First-principles data

SrAgCrTe3 (P21/m), (010) surface, 4.2 Å film
functional: PBEsol+DMFT
largest screened d-shell local moment in the paramagnetic phase: 3.626 Bohr magnetons
largest instantaneous d-electron local moment: 3.822 Bohr magnetons

NiMgO3 (R-3)
functional: PBEsol+DMFT
largest screened d-shell local moment in the paramagnetic phase: 0.016 Bohr magnetons
largest instantaneous d-electron local moment: 1.174 Bohr magnetons

GaMo2C MAX phase (P63/mmc)
functional: PBEsol+DMFT
largest screened d-shell local moment in the paramagnetic phase: 0.116 Bohr magnetons
largest instantaneous d-electron local moment: 1.754 Bohr magnetons

MnAuCuAl (F-43m)
functional: PBEsol+DMFT
largest screened d-shell local moment in the paramagnetic phase: 3.556 Bohr magnetons
largest instantaneous d-electron local moment: 3.686 Bohr magnetons